Simulation summary

Compound & System & Theory & Remark & Result \\
\hline
bare TiO$_2$-terminated tetragonal SrTiO$_3$(001) & etch step CF3I(g) → CF3 (on 1 O and 1 Ti) + I (on 1 Ti) (CF3I breaking its C-I bond), 1.21 nm² cell & rev-vdW-DF2//r2SCAN+rVV10 & not checked against measurements & activation barrier (from the adsorbed state) 1.88 eV; transition-state energy (relative to the separated reactants) 1.45 eV; reverse barrier 3.67 eV; overall barrier (largest rise from any state to a later one) 1.88 eV \\
hydroxylated α-Al$_2$O$_3$(0001) with 15.3 bridging OH/nm² & reaction O-H* + Si2Cl6 → O-Si(SiCl3)Cl2* + HCl (first ligand exchange; SiCl3 = trichlorosilyl), 1.37 nm² cell & ωB97M-V//r2SCAN+rVV10 & r2SCAN+rVV10 missed its lab check on barriers; a more strongly bound state lies off this path & activation barrier (from the adsorbed state) 0.77 eV; overall barrier (largest rise from any state to a later one, desorption included) 0.77 eV \\
(NH$_2$ + H)/Si(100)-(2×1) at one pair per dimer with all NH$_2$ along the same edge of the row & reaction N-H* + AlMe2(OiPr) → N-AlMe(OiPr)* + CH4 (first ligand exchange), 1.18 nm² cell & rev-vdW-DF2//r2SCAN+rVV10 & r2SCAN+rVV10 missed its lab check on barriers & activation barrier (from the adsorbed state) 1.09 eV; transition-state energy (relative to the separated reactants) -0.40 eV; reverse barrier (from the adsorbed products) 1.14 eV \\
clean (001) surface of C54-TiSi$_2$ & reaction MoCl5 → MoCl3* + Cl* + Cl* (in which further bonds part too), 1.57 nm² cell & rev-vdW-DF2//r2SCAN+rVV10 & r2SCAN+rVV10 missed its lab check on barriers; other bonds change too; the slab has a lower form & activation barrier (from the adsorbed state) 0.21 eV; transition-state energy (relative to the separated reactants) -6.80 eV \\
hydroxylated monoclinic ZrO$_2$($\bar{1}$11) with 4.5 bridging OH nm⁻² & reaction O-H* + RuCp2 → O-Ru(C5H5)* + CpH (RuCp2 = bis(cyclopentadienyl)ruthenium), 1.33 nm² cell & optB88-vdW//r2SCAN+rVV10 & r2SCAN+rVV10 missed its lab check on barriers & activation barrier (from the adsorbed state) 1.84 eV; transition-state energy (relative to the separated reactants) 0.93 eV \\
five-coordinate site of α-AlF$_3$(01$\bar{1}$2) & ligand transfer F* + SiCl2(CH3)2 → Cl* + SiFCl(CH3)2, which hands Cl to a top Al atom (originally bonded to 5 F), 1.92 nm² cell & rev-vdW-DF2//r2SCAN+rVV10 & r2SCAN+rVV10 missed its lab check on barriers & activation barrier (from the adsorbed state) 0.36 eV; transition-state energy (relative to the separated reactants) -0.49 eV; reverse barrier (from the adsorbed products) 0.39 eV \\
Si$_3$N$_4$(0001) (β phase) covered by NH$_2$ at 6.0 per nm² and NH at 6.0 per nm² & etch step (*N)2(*NH)Si(NH2) + HF(g) → (*N)2SiF(NH2)···*NH2 (HF adding across the Si-N back bond (to *NH)), 1.50 nm² cell & rev-vdW-DF2//r2SCAN+rVV10 & r2SCAN+rVV10 missed its lab check on barriers; a higher saddle may lie on the way; the saddle covers only part of the step & activation barrier (from the adsorbed state) 1.32 eV; transition-state energy (relative to the separated reactants) 0.58 eV; reverse barrier 0.29 eV \\
amorphous SiO$_2$ surface with an OH density of 4.1 nm⁻² & reaction O-H* + ZrCp(NMe2)3 → O-Zr(NMe2)3* + CpH (ZrCp(NMe2)3 = (cyclopentadienyl)tris(dimethylamido)zirconium), 1.45 nm² cell & rev-vdW-DF2//r2SCAN+rVV10 & r2SCAN+rVV10 missed its lab check on barriers; a lower path may exist; one patch of a glass that a learned potential made; the saddle may be that of another motion; the slab has a lower form & activation barrier (from the adsorbed state) 1.41 eV; transition-state energy (relative to the separated reactants) 0.19 eV \\
bare Mo(110) & reaction Hf(OtBu)4 → C16H35HfO4* + H* (by C-H scission; Hf(OtBu)4 = tetrakis(tert-butoxo)hafnium), 1.54 nm² cell & RPBE//r2SCAN+rVV10 & r2SCAN+rVV10 missed its lab check on barriers & activation barrier (from the adsorbed state) 0.23 eV; transition-state energy (relative to the separated reactants) 1.97 eV \\
amorphous GeO2 & reaction Ge-O + H2O → Ge-OH + H-O of one molecule with one Ge-O bond, at one 1.75 Å bond picked as typical, with the attacked Ge bonded to 4 O, and the leaving O to 2 Ge at an angle of 122° to the bond & rev-vdW-DF2 on r2SCAN+rVV10 geometries & barely checked against measurements; a learned potential made the glass; other bonds change too; probably about 0.2 eV too low, to judge by coupled cluster on molecules; includes the molecule's move from another atom, where it may react more easily; the attacked bond doesn't fully break & activation barrier (from the molecule's lowest state beside the bond) 1.30 eV \\
otherwise chlorine-covered silicon (001)-(2×1) surface with SB steps in the rebonded configuration & reaction Cl* + H* → HCl(g) (recombinative desorption) at two neighbouring rebonded atoms at a step's foot (Si-Cl and Ge-H), 4.73 nm² cell & HSE06-D3(BJ)//r2SCAN+rVV10 & r2SCAN+rVV10 missed its lab check on barriers; the saddle may be that of another motion & activation barrier 2.35 eV; reverse barrier (from the adsorbed products) 0.06 eV; overall barrier (largest rise from any state to a later one, desorption included) 2.82 eV \\
fluorinated β-Ga$_2$O$_3$(010), θ(F) = 11.6 nm⁻² & ligand transfer F* + Hacac → acac* + HF, which hands acac to a top Ga atom (originally bonded to 3 F and 2 O), 1.37 nm² cell & r2SCAN+rVV10 & this method missed its lab check on barriers; a lower path may exist; the saddle may be that of another motion; the surface is metastable, as it has a lower form & activation barrier (from the adsorbed state) 0.91 eV; transition-state energy (relative to the separated reactants) -1.15 eV; reverse barrier (from the adsorbed products) 0.46 eV; overall barrier (largest rise from any state to a later one, desorption included) 1.21 eV \\
amorphous Ta$_2$O$_5$ surface with an OH density of 4.7 nm⁻² & reaction MoOF4 → MoOF3* + F*, 1.27 nm² cell & HSE06-D3(BJ)//r2SCAN+rVV10 & r2SCAN+rVV10 missed its lab check on barriers; includes a surface proton's move; one patch of a glass that a learned potential made; the slab has a lower form & activation barrier (from the adsorbed state) 0.71 eV \\
bare anatase TiO$_2$(001) & etch step F2(g) → F (on 1 O and 2 Ti) + F (on 1 Ti) (F2 breaking its F-F bond), 1.28 nm² cell & r2SCAN+rVV10 & not checked against measurements; no saddle was found & activation barrier (from the start of the path) 0.00 eV \\
(110)-oriented germanium in which every top surface atom carries one H atom & etch step (*Ge)(*GeH)2GeH + HF(g) → (*GeH)2GeHF + *GeH (HF breaking the Ge-Ge back bond), 1.36 nm² cell & rev-vdW-DF2//r2SCAN+rVV10 & r2SCAN+rVV10 missed its lab check on barriers & activation barrier (from the adsorbed state) 1.59 eV; transition-state energy (relative to the separated reactants) 1.46 eV; reverse barrier 1.28 eV \\
bare Ir(111) & reaction WF5* → WF4* + F* (further dissociation; following WF6 → WF5* + F*; the grafted W is bonded to three Ir of the surface), 1.02 nm² cell & r2SCAN+rVV10 & not checked against measurements & activation barrier (from the start of the path) 0.25 eV; reverse barrier 0.06 eV \\
GaN(0001) with H background coverage around the reaction site & reaction GaCl3(g) + NH2* → NH(GaCl2)* + HCl(g) (exchange with a surface group; the two bonds swap partners) at a surface Ga atom, H on three top atoms in four, a neighbouring Ga bears H, 1.05 nm² cell & ωB97M-V//r2SCAN+rVV10 & not checked against measurements; the surface rearranged as it relaxed & activation barrier (from the adsorbed state) 1.98 eV; transition-state energy (relative to the separated reactants) -0.56 eV; reverse barrier (from the adsorbed products) 0.11 eV; overall barrier (largest rise from any state to a later one, desorption included) 2.13 eV \\
bare Rh(111) & reaction TiCl3* → TiCl2* + Cl* (further dissociation; following TiCl4 → TiCl3* + Cl*; the grafted Ti is bonded to three Rh of the surface), 0.99 nm² cell & r2SCAN+rVV10 & not checked against measurements; r2SCAN+rVV10's magnetism here may be an artefact & activation barrier 0.09 eV; reverse barrier 0.00 eV \\
amorphous HfO2 with 6.7 OH per nm² & reaction C4H4N* + H2O → pyrrole + OH* at a full inhibitor layer of pyrrole (bound by pyrrole + OH* → C4H4N* + H2O; 3.3 per nm²), 1.19 nm² cell & rev-vdW-DF2//r2SCAN+rVV10 & r2SCAN+rVV10 missed its lab check on layers' densities and losses; a higher saddle may lie on the way; one patch of a glass that a learned potential made & activation barrier (from the adsorbed state) 0.64 eV; transition-state energy (relative to the separated reactants) -0.29 eV \\
2×1 reconstruction of the clean Si(001) surface & reaction GeH4(g) → GeH3* + H* (dissociative adsorption; GeH3 goes to the C atom and H to the Si atom) at the two atoms of one dimer (bare Si and bare C), 2.36 nm² cell & r2SCAN+rVV10 & this method missed its lab check on barriers & activation barrier (from the adsorbed state) 0.32 eV; transition-state energy (relative to the separated reactants) -0.12 eV; reverse barrier 1.92 eV; overall barrier (largest rise from any state to a later one) 0.32 eV \\
β-ZrF$_4$(100) slab & ligand transfer F* + HI → I* + HF, which hands I to a top Zr atom (originally bonded to 6 F), 1.54 nm² cell & HSE06-D3(BJ)//r2SCAN+rVV10 & r2SCAN+rVV10 missed its lab check on barriers; a lower path may exist & activation barrier (from the adsorbed state) 0.72 eV; transition-state energy (relative to the separated reactants) 0.14 eV; reverse barrier (from the adsorbed products) 0.30 eV; overall barrier (largest rise from any state to a later one, desorption included) 0.81 eV \\
clean (11$\bar{2}$0) face of GaN & reaction Be (adatom) + Ga (top layer) → Be (top layer) + Ga (adatom) (an adatom's exchange into the top layer), 1.14 nm² cell & HSE06-D3(BJ)//r2SCAN+rVV10 & not checked against measurements & activation barrier 0.74 eV; reverse barrier 2.62 eV \\
bare TiN(100) slab & reaction Mo(C6H6)2 → C12H11Mo* + H* (by C-H scission, on the surface's metal atoms) at a full inhibitor layer of acetylacetone (enol) (bound by Hacac → C5H7O2* + ½ H2; 3.4 per nm²), less one molecule per cell,, 1.78 nm² cell & optB88-vdW//r2SCAN+rVV10 & not checked against measurements; from a constrained structure, not a true saddle; its electronic state is in doubt & activation barrier (from the adsorbed state) 3.08 eV \\
amorphous Si$_2$N$_2$O slab bearing NH$_2$ (1.7 nm⁻²), OH (3.4 nm⁻²) and NH (3.4 nm⁻²) & reaction O-H* + GeCl4 → O-GeCl3* + HCl, 1.18 nm² cell & rev-vdW-DF2//r2SCAN+rVV10 & r2SCAN+rVV10 missed its lab check on barriers; includes a surface proton's move; its edge-sharing tetrahedra may be unusually reactive; one patch of a glass that a learned potential made; the slab has a lower form & activation barrier (from the adsorbed state) 0.72 eV \\